{"compound": "orthorhombic In4N3Sb", "space_group": "#25", "method": "PBEsol", "density of electronic states g(E) within roughly 0.4 eV on either side of the Fermi level [states/eV per atom]": 0.171}